We ran HSE06 on S2TeY3 (P-3m1) and found that its volume per atom is 23.4 A^3/atom.